{"compound": "LiAcOTe", "space_group": "P4/nmm", "method": "r2SCAN", "electric field gradient Vzz at Li [×10²¹ V/m²]": -0.014, "ηQ(Li)": 0.00, "Li quadrupolar coupling magnitude [MHz]": 0.014, "highest Li NQR frequency [MHz]": 0.007, "electric field gradient Vzz at Ac [×10²¹ V/m²]": 25.9, "ηQ(Ac)": 0.00}
{"compound": "ZnCuLa2As2O2", "space_group": "#115", "method": "r2SCAN", "electric field gradient Vzz at La [×10²¹ V/m²]": 7.13, "ηQ(La)": 0.13, "La quadrupolar coupling magnitude [MHz]": 35.5, "highest La NQR frequency [MHz]": 7.60, "electric field gradient Vzz at Cu [×10²¹ V/m²]": 1.29, "ηQ(Cu)": 0.00}
{"compound": "LaBi2O4At", "space_group": "P4/mmm", "method": "r2SCAN", "electric field gradient Vzz at At [×10²¹ V/m²]": 20.5, "ηQ(At)": 0.00}
{"compound": "InTaO4", "space_group": "Pbcn", "method": "r2SCAN", "electric field gradient Vzz at In [×10²¹ V/m²]": 5.68, "ηQ(In)": 0.78, "In quadrupolar coupling magnitude [MHz]": 106, "highest In NQR frequency [MHz]": 16.8, "electric field gradient Vzz at Ta [×10²¹ V/m²]": -3.92, "ηQ(Ta)": 0.99}
{"compound": "La3Pd4Zn4", "space_group": "Immm", "method": "r2SCAN", "electric field gradient Vzz at Zn [×10²¹ V/m²]": -2.18, "ηQ(Zn)": 0.35, "Zn quadrupolar coupling magnitude [MHz]": 6.44, "highest Zn NQR frequency [MHz]": 1.89}
{"compound": "IrRbCs2Cl6", "space_group": "#225", "method": "r2SCAN+rVV10", "electric field gradient Vzz at Cs [×10²¹ V/m²]": 0.00, "electric field gradient Vzz at Rb [×10²¹ V/m²]": 0.00, "electric field gradient Vzz at Ir [×10²¹ V/m²]": 0.00, "electric field gradient Vzz at Cl [×10²¹ V/m²]": 18.3, "ηQ(Cl)": 0.00, "Cl quadrupolar coupling magnitude [MHz]": 36.2}
{"compound": "MgNiAs", "space_group": "R-3m", "method": "r2SCAN", "electric field gradient Vzz at Mg [×10²¹ V/m²]": -0.25, "ηQ(Mg)": 0.00, "Mg quadrupolar coupling magnitude [MHz]": 1.21, "highest Mg NQR frequency [MHz]": 0.362, "electric field gradient Vzz at Ni [×10²¹ V/m²]": -1.88, "ηQ(Ni)": 0.00}
{"compound": "KPt2Se3", "space_group": "R-3m", "method": "r2SCAN+rVV10", "electric field gradient Vzz at K [×10²¹ V/m²]": -1.66, "ηQ(K)": 0.00, "K quadrupolar coupling magnitude [MHz]": 2.42, "highest K NQR frequency [MHz]": 1.21, "electric field gradient Vzz at Se [×10²¹ V/m²]": -11.1, "ηQ(Se)": 0.31}
{"compound": "ZnCaH4", "space_group": "#63", "method": "r2SCAN", "electric field gradient Vzz at Ca [×10²¹ V/m²]": 1.62, "ηQ(Ca)": 0.49, "Ca quadrupolar coupling magnitude [MHz]": 1.60, "highest Ca NQR frequency [MHz]": 0.335, "electric field gradient Vzz at Zn [×10²¹ V/m²]": 3.40, "ηQ(Zn)": 0.92}
{"compound": "Sr3TbRhO6", "space_group": "R-3c", "method": "r2SCAN", "electric field gradient Vzz at Sr [×10²¹ V/m²]": 4.47, "ηQ(Sr)": 0.59, "Sr quadrupolar coupling magnitude [MHz]": 33.0, "highest Sr NQR frequency [MHz]": 5.34, "electric field gradient Vzz at Rh [×10²¹ V/m²]": 3.15, "ηQ(Rh)": 0.00}
{"compound": "BiGaSr2As", "space_group": "#11", "method": "r2SCAN+rVV10", "electric field gradient Vzz at Ga [×10²¹ V/m²]": -5.76, "ηQ(Ga)": 0.04, "Ga quadrupolar coupling magnitude [MHz]": 23.8, "highest Ga NQR frequency [MHz]": 11.9, "electric field gradient Vzz at Bi [×10²¹ V/m²]": -38.2, "ηQ(Bi)": 0.79}
{"compound": "Pt3Pd2Y", "space_group": "#191", "method": "r2SCAN", "electric field gradient Vzz at Y [×10²¹ V/m²]": 7.78, "ηQ(Y)": 0.00, "electric field gradient Vzz at Pd [×10²¹ V/m²]": -5.53, "ηQ(Pd)": 0.00, "Pd quadrupolar coupling magnitude [MHz]": 88.3, "highest Pd NQR frequency [MHz]": 26.5}
{"compound": "MnCuTlTe2Se", "space_group": "#11", "method": "r2SCAN+rVV10", "electric field gradient Vzz at Mn [×10²¹ V/m²]": 0.54, "ηQ(Mn)": 0.18, "Mn quadrupolar coupling magnitude [MHz]": 4.32, "highest Mn NQR frequency [MHz]": 1.29, "electric field gradient Vzz at Se [×10²¹ V/m²]": -3.04, "ηQ(Se)": 0.62}
{"compound": "Zn3Mg6Ba2", "space_group": "#189", "method": "r2SCAN", "electric field gradient Vzz at Ba [×10²¹ V/m²]": -0.85, "ηQ(Ba)": 0.00, "Ba quadrupolar coupling magnitude [MHz]": 4.84, "highest Ba NQR frequency [MHz]": 2.42, "electric field gradient Vzz at Zn [×10²¹ V/m²]": 1.10, "ηQ(Zn)": 0.03}
{"compound": "CsTi(C2O4)2·5H2O", "space_group": "P21/m", "method": "r2SCAN+U+rVV10", "electric field gradient Vzz at Cs [×10²¹ V/m²]": -9.84, "ηQ(Cs)": 0.04, "Cs quadrupolar coupling magnitude [MHz]": 0.816, "highest Cs NQR frequency [MHz]": 0.175, "electric field gradient Vzz at Ti [×10²¹ V/m²]": 8.07, "ηQ(Ti)": 0.13}
{"compound": "CuPt9Mn2", "space_group": "#123", "method": "r2SCAN", "electric field gradient Vzz at Mn [×10²¹ V/m²]": -0.15, "ηQ(Mn)": 0.00, "Mn quadrupolar coupling magnitude [MHz]": 1.17, "highest Mn NQR frequency [MHz]": 0.350, "electric field gradient Vzz at Cu [×10²¹ V/m²]": 0.41, "ηQ(Cu)": 0.00}